Simulation summary

* enargite-type copper selenophosphate, (100) in-plane biaxial strain of +0.5%: PET-OMAD-S (machine-learned potential) strain-induced change in total energy 0.377 meV/atom, mean in-plane stress (negative in compression) 0.599 GPa
* Al$_{2}$Hf$_{5}$C$_{3}$ (R-3m), -2.4% strain applied along the [11-20] axis: PET-OMAD-S (machine-learned potential) strain-induced change in total energy 7.140 meV/atom, uniaxial stress (tension positive) -6.178 GPa
* ordered In$_{0.75}$Sc$_{0.25}$N (P-43m), in the unit cell of Y$_{3}$ScN$_{4}$: DFT (PBE) (remark: doubtful) static dielectric constant 16
* Al$_{2}$InN$_{3}$ (P-3m1): GW (G₀W₀@PBE) calculated electronic band gap 2.6 eV
* Na2CoMo2O8 (P-1): PBE+U a-axis length 5.103 Å, cell length b 6.045 Å, unit-cell edge length c 6.526 Å
* molybdenum ditelluride (P2$_{1}$/m), (001) in-plane biaxial strain of +3%: PBE+D3(BJ) electronic DOS in a window of about ±0.4 eV centered on the Fermi energy 0.399 states/eV per atom, strain-induced change in total energy 20.18 meV/atom, mean in-plane stress (negative in compression) 4.448 GPa
* ordered In$_{0.25}$Ga$_{0.75}$Se$_{0.5}$S$_{0.5}$ (P3m1), +1.5% strain applied along the [1-100] axis: PBE0@PBE calculated electronic band gap 2.3 eV
* ordered K$_{0.5}$Li$_{0.5}$BiO$_{3}$ (R32): DFT (PBEsol) volume per atom 14 A^3/atom
* TaNbO5 (P2/m), -1.2% biaxial strain in the (001) plane: PET-MAD-S 1.6 (machine-learned potential) volume per atom 17 A^3/atom
* ordered Ta$_{0.5}$Nb$_{0.5}$C (P4/mmm): DFT-LDA formation energy -0.7 eV/atom
* ReK$_{2}$Cl$_{3}$Br$_{3}$ (R3m), +4.5% [0001]/[1-100] shear strain: MACE-MPA-0 (machine-learned potential) strain-induced change in total energy -1.647 meV/atom, τ$_{shear}$ 0.310 GPa
* VScAs$_{3}$I$_{3}$ (Pm), +2.4% biaxial strain parallel to (001), zero out-of-plane strain: PBE+D3(BJ) average nearest-neighbor distance 2.638 Å, shortest V nearest-neighbour distance 2.597 Å, largest V–ligand distance in the first coordination shell 3.066 Å